At the HSE06 level, terbium sesquioxide (Tb2O3) [#12] (remark: 4f levels left out) shows a theoretical VBM–CBM gap of 5.49 eV. When Tb2O3 (Ia-3) is measured, the band gap is 3.7 eV.